| formula | system | functional | remark | result |
|---|---|---|---|---|
| amorphous In-Ga-Zn oxide (In:Ga:Zn = 1:3:2) | O atom (neighbours Ga at 1.85 Å (which has 4 O), Ga at 1.89 Å (4 O), Ga at 1.98 Å (5 O), In at 2.49 Å (6 O); 2.43 Å from the defect) at an O vacancy (charge +2; the missing O was bonded to 1 In, 2 Ga and 1 Zn; nearest metals In at 2.0 Å, Ga at 2.3 Å, Zn at 2.4 Å, Ga at 2.4 Å and In at 2.7 Å), 1 eV broadening, energy scale calibrated to ZnO's measured peak | r2SCAN with half a core hole | such values missed their lab check; a learned potential made the glass; includes a lasting rearrangement of the glass | O K-edge XANES onset energy at σ = 0.25 Mb 533.15 eV; intensity-weighted mean energy of the O K-edge absorption (528–548 eV) 539.51 eV; O K-edge NEXAFS peak position (1st of 3) 535.3 eV; energy of the 2nd of 3 maxima in the oxygen K-edge X-ray absorption spectrum 538.0 eV; photon energy at the 3rd of 3 O K-edge absorption maxima 542.2 eV |
| indium zinc oxide (amorphous, 1 In per 1 Zn) | O atom (neighbours Zn at 2.03 Å (which has 4 O), Zn at 2.03 Å (4 O), In at 2.12 Å (5 O), In at 2.21 Å (5 O)), non-defective cell, melt-quench realization 7, spectrum broadened by 1 eV, photon energies calibrated using the experimental ZnO peak | LAK with a full core hole on r2SCAN geometries | such values missed their lab check; a learned potential made the glass | O K-edge XANES onset energy at σ = 0.25 Mb 531.28 eV; intensity-weighted mean energy of the O K-edge absorption (528–548 eV) 538.31 eV; O K-edge NEXAFS peak position (1st of 4) 532.3 eV; energy of the 2nd of 4 maxima in the oxygen K-edge X-ray absorption spectrum 534.7 eV; photon energy at the 3rd of 4 O K-edge absorption maxima 537.6 eV; X-ray absorption peak energy E_p (O K edge, 4th of 4 peaks) 543.4 eV |
| In-Ga-Zn oxide (amorphous, 2:1:1 metal atomic ratio) | O atom (neighbours Ga at 1.87 Å (which has 4 O), Ga at 1.92 Å (4 O), In at 2.15 Å (6 O)), non-defective cell, melt-quench realization 7, spectrum broadened by 1 eV, photon energies calibrated using the experimental ZnO peak | r2SCAN with half a core hole | such values missed their lab check; a learned potential made the glass | O K-edge XANES onset energy at σ = 0.25 Mb 532.25 eV; intensity-weighted mean energy of the O K-edge absorption (528–548 eV) 538.67 eV; O K-edge NEXAFS peak position (1st of 2) 534.8 eV; energy of the 2nd of 2 maxima in the oxygen K-edge X-ray absorption spectrum 539.5 eV |
| amorphous In-Zn oxide (In:Zn = 1:5) | O atom (neighbours Zn at 1.92 Å (which has 4 O), Zn at 1.94 Å (4 O), Zn at 2.04 Å (4 O), Zn at 2.11 Å (5 O)), defect-free, quenched sample 5, 1 eV broadening, energy scale calibrated to ZnO's measured peak | r2SCAN with a full core hole | such values missed their lab check; a learned potential made the glass | O K-edge XANES onset energy at σ = 0.25 Mb 531.98 eV; intensity-weighted mean energy of the O K-edge absorption (528–548 eV) 538.64 eV; O K-edge NEXAFS peak position (1st of 2) 534.1 eV; energy of the 2nd of 2 maxima in the oxygen K-edge X-ray absorption spectrum 545.7 eV |
| gallium zinc oxide (amorphous, 1 Ga per 1 Zn) | O atom (of a hydroxyl; neighbours Zn at 1.94 Å (which has 4 O), Zn at 2.08 Å (4 O), Zn at 2.20 Å (4 O); H at 0.968 Å; 0.97 Å from the defect) at interstitial H (charge +1; as a hydroxyl; nearest metals Zn at 2.3 Å, Zn at 2.4 Å, Zn at 2.4 Å, Zn at 2.6 Å and Ga at 3.6 Å), broadening = 1 eV, energy calibrated to expt. ZnO peak | r2SCAN with half a core hole | such values missed their lab check; a learned potential made the glass | O K-edge XANES onset energy at σ = 0.25 Mb 533.96 eV; intensity-weighted mean energy of the O K-edge absorption (528–548 eV) 539.88 eV; O K-edge NEXAFS peak position (1st of 2) 537.7 eV; energy of the 2nd of 2 maxima in the oxygen K-edge X-ray absorption spectrum 541.3 eV |
| gallium zinc oxide (amorphous, 1 Ga per 5 Zn) | O atom (neighbours Zn at 1.94 Å (which has 4 O), Zn at 1.97 Å (4 O), Zn at 1.98 Å (4 O), Zn at 2.05 Å (3 O); 2.85 Å from the defect) at an O vacancy (charge 0; the missing O was bonded to 4 Zn; nearest metals Zn at 1.3 Å, Zn at 1.7 Å, Zn at 1.8 Å, Zn at 2.9 Å and Zn at 3.5 Å), broadening = 1 eV, energy calibrated to expt. ZnO peak | r2SCAN with a full core hole | such values missed their lab check; a learned potential made the glass | O K-edge XANES onset energy at σ = 0.25 Mb 532.07 eV; intensity-weighted mean energy of the O K-edge absorption (528–548 eV) 538.69 eV; O K-edge NEXAFS peak position (1st of 2) 534.6 eV; energy of the 2nd of 2 maxima in the oxygen K-edge X-ray absorption spectrum 543.6 eV |
| In-Ga-Zn oxide (amorphous, 2:2:1 metal atomic ratio) | O atom (neighbours Ga at 1.95 Å (which has 5 O), Zn at 2.09 Å (5 O), In at 2.11 Å (5 O), In at 2.15 Å (6 O)), non-defective cell, melt-quench realization 6, spectrum broadened by 1 eV, photon energies calibrated using the experimental ZnO peak | r2SCAN with half a core hole | such values missed their lab check; a learned potential made the glass | O K-edge XANES onset energy at σ = 0.25 Mb 532.23 eV; intensity-weighted mean energy of the O K-edge absorption (528–548 eV) 538.97 eV; O K-edge NEXAFS peak position (1st of 2) 535.7 eV; energy of the 2nd of 2 maxima in the oxygen K-edge X-ray absorption spectrum 539.7 eV |
| In-Ga-Zn oxide (amorphous, 2:1:3 metal atomic ratio) | O atom (of those within 4 Å) whose 1s level changes most at an O vacancy (charge +2) | r2SCAN with half a core hole | such values missed their lab check; a learned potential made the glass; some sites include a lasting rearrangement of the glass | onset energy of oxygen K-shell absorption (0.25 Mb crossing, 1 eV spectral broadening, calibrated with the measured ZnO peak, average of the 7 atoms with bonds to 1 In and 3 Zn) 531.38 eV; centroid of the O K-edge X-ray absorption spectrum between 528 and 548 eV, broadened by 1 eV, aligned to the experimental peak of ZnO and averaged over 30 sites 538.61 eV; lowest O K-edge XAS centroid among 30 sites (528–548 eV window, 1 eV broadening, aligned to the experimental peak of ZnO) 537.89 eV; center of gravity of the O K-edge absorption spectrum between 528 and 548 eV (broadened by 1 eV, calibrated against the measured peak of ZnO, highest of 30 sites) 539.19 eV; dispersion (1 s.d.) of oxygen K-edge X-ray absorption centroids across 30 sites 0.30 eV; centroid of the O K-edge X-ray absorption spectrum from 528 to 548 eV, broadened by 1 eV, aligned to the experimental peak of ZnO and averaged over the 3 O sites coordinated by 3 In and 1 Zn 538.32 eV |
| indium zinc oxide (amorphous, 1 In per 2 Zn) | O atom (neighbours Zn at 1.93 Å (which has 5 O), Zn at 1.97 Å (4 O), Zn at 1.98 Å (4 O), Zn at 1.98 Å (4 O)), non-defective cell, melt-quench realization 3, spectrum broadened by 1 eV, photon energies calibrated using the experimental ZnO peak | r2SCAN with a full core hole | such values missed their lab check; a learned potential made the glass | O K-edge XANES onset energy at σ = 0.25 Mb 532.09 eV; intensity-weighted mean energy of the O K-edge absorption (528–548 eV) 539.16 eV; O K-edge NEXAFS peak position (1st of 5) 534.3 eV; energy of the 2nd of 5 maxima in the oxygen K-edge X-ray absorption spectrum 537.1 eV; photon energy at the 3rd of 5 O K-edge absorption maxima 542.5 eV; X-ray absorption peak energy E_p (O K edge, 4th of 5 peaks) 544.3 eV |
| In-Ga-Zn oxide (amorphous, 1:2:1 metal atomic ratio) | O atom (neighbours In at 2.12 Å (which has 5 O), In at 2.18 Å (5 O), In at 2.19 Å (5 O), In at 2.23 Å (6 O); 2.71 Å from the defect) at an O vacancy (charge +2; the missing O was bonded to 2 In, 1 Ga and 1 Zn; nearest metals In at 2.3 Å, In at 2.5 Å, Ga at 2.5 Å, Zn at 2.5 Å and In at 3.3 Å), broadening = 1 eV, energy calibrated to expt. ZnO peak | r2SCAN with half a core hole | such values missed their lab check; a learned potential made the glass | O K-edge XANES onset energy at σ = 0.25 Mb 531.18 eV; intensity-weighted mean energy of the O K-edge absorption (528–548 eV) 538.24 eV; O K-edge NEXAFS peak position (1st of 2) 533.9 eV; energy of the 2nd of 2 maxima in the oxygen K-edge X-ray absorption spectrum 541.1 eV |
| In-Ga-Zn oxide (amorphous, 3:1:2 metal atomic ratio) | O atom (neighbours Ga at 1.92 Å (which has 5 O), Zn at 2.07 Å (4 O), In at 2.12 Å (4 O), Zn at 2.25 Å (5 O); 3.31 Å from the defect) at an O vacancy (charge 0; the missing O was bonded to 3 In; nearest metals In at 1.9 Å, In at 1.9 Å, In at 2.3 Å, Zn at 3.5 Å and Zn at 3.5 Å), broadening = 1 eV, energy calibrated to expt. ZnO peak | r2SCAN with a full core hole | such values missed their lab check; a learned potential made the glass | O K-edge XANES onset energy at σ = 0.25 Mb 531.34 eV; intensity-weighted mean energy of the O K-edge absorption (528–548 eV) 538.23 eV; O K-edge NEXAFS peak position (1st of 4) 531.8 eV; energy of the 2nd of 4 maxima in the oxygen K-edge X-ray absorption spectrum 535.1 eV; photon energy at the 3rd of 4 O K-edge absorption maxima 539.9 eV; X-ray absorption peak energy E_p (O K edge, 4th of 4 peaks) 546.4 eV |
| In-Ga-Zn oxide (amorphous, 1:3:6 metal atomic ratio) | O atom (neighbours Ga at 1.94 Å (which has 4 O), Zn at 1.96 Å (4 O), Zn at 1.97 Å (4 O), Zn at 2.01 Å (3 O); 2.57 Å from the defect) at an O vacancy (charge +2; the missing O was bonded to 4 Zn; nearest metals Zn at 2.4 Å, Zn at 2.8 Å, Zn at 3.0 Å, Zn at 3.1 Å and Ga at 3.6 Å), broadening = 1 eV, energy calibrated to expt. ZnO peak | r2SCAN with half a core hole | such values missed their lab check; a learned potential made the glass; includes a lasting rearrangement of the glass | O K-edge XANES onset energy at σ = 0.25 Mb 532.40 eV; intensity-weighted mean energy of the O K-edge absorption (528–548 eV) 539.03 eV; O K-edge NEXAFS peak position (1st of 3) 534.1 eV; energy of the 2nd of 3 maxima in the oxygen K-edge X-ray absorption spectrum 537.6 eV; photon energy at the 3rd of 3 O K-edge absorption maxima 544.0 eV |
| gallium zinc oxide (amorphous, 5 Ga per 1 Zn) | O atom (neighbours Ga at 1.88 Å (which has 4 O), Ga at 1.98 Å (4 O), Zn at 2.00 Å (4 O)), non-defective cell, melt-quench realization 8, spectrum broadened by 1 eV, photon energies calibrated using the experimental ZnO peak | LAK with a full core hole on r2SCAN geometries | such values missed their lab check; a learned potential made the glass | O K-edge XANES onset energy at σ = 0.25 Mb 532.31 eV; intensity-weighted mean energy of the O K-edge absorption (528–548 eV) 538.45 eV; O K-edge NEXAFS peak position (1st of 3) 534.0 eV; energy of the 2nd of 3 maxima in the oxygen K-edge X-ray absorption spectrum 538.5 eV; photon energy at the 3rd of 3 O K-edge absorption maxima 543.6 eV |
| reduced-density amorphous InGaZnO₄ (ρ = 5.53 g cm⁻³) | O atom (neighbours Ga at 1.91 Å (which has 5 O), Zn at 1.97 Å (4 O), Zn at 2.13 Å (4 O), In at 2.15 Å (5 O)), non-defective cell, melt-quench realization 5, spectrum broadened by 1 eV, photon energies calibrated using the experimental ZnO peak | r2SCAN with a full core hole | such values missed their lab check; a learned potential made the glass | O K-edge XANES onset energy at σ = 0.25 Mb 532.31 eV; intensity-weighted mean energy of the O K-edge absorption (528–548 eV) 538.43 eV; E_peak of the O K-edge absorption (single peak) 535.1 eV |
| amorphous Ga-Zn oxide (Ga:Zn = 2:1) | O atom (neighbours Ga at 1.85 Å (which has 4 O), Ga at 1.91 Å (4 O), Zn at 2.07 Å (4 O), Zn at 2.36 Å (5 O)), defect-free, quenched sample 3, 1 eV broadening, energy scale calibrated to ZnO's measured peak | r2SCAN with half a core hole | such values missed their lab check; a learned potential made the glass | O K-edge XANES onset energy at σ = 0.25 Mb 532.84 eV; intensity-weighted mean energy of the O K-edge absorption (528–548 eV) 538.91 eV; O K-edge NEXAFS peak position (1st of 2) 535.7 eV; energy of the 2nd of 2 maxima in the oxygen K-edge X-ray absorption spectrum 543.1 eV |
| indium gallium oxide (amorphous, 1 In per 2 Ga) | O atom (neighbours Ga at 1.92 Å (which has 5 O), In at 2.13 Å (6 O), In at 2.14 Å (6 O), In at 2.38 Å (6 O)), non-defective cell, melt-quench realization 3, spectrum broadened by 1 eV, photon energies calibrated using the experimental ZnO peak | r2SCAN with a full core hole | such values missed their lab check; a learned potential made the glass | O K-edge XANES onset energy at σ = 0.25 Mb 531.92 eV; intensity-weighted mean energy of the O K-edge absorption (528–548 eV) 538.69 eV; O K-edge NEXAFS peak position (1st of 4) 533.8 eV; energy of the 2nd of 4 maxima in the oxygen K-edge X-ray absorption spectrum 536.3 eV; photon energy at the 3rd of 4 O K-edge absorption maxima 539.7 eV; X-ray absorption peak energy E_p (O K edge, 4th of 4 peaks) 544.1 eV |